Calculated properties

With hybrid DFT (HSE06), we obtain for the orthorhombic Au₂Ag(100) surface (space group Cmcm) (slab thickness = 10.2 Å) (remark: doubtful) a workfunction of 4.60 eV. Calculations on the tetragonal NbCu₂(101) surface (space group I4/mmm) (slab thickness = 10.5 Å) with HSE12s yield a calculated band gap E_g of 0.00 eV.